Computed values

The (100) surface of PbCeV2O8 (space group I-4m2) (on: anion) was studied in r2SCAN+U, where its CH3 adsorption energy at an anion site equals 0.16 eV.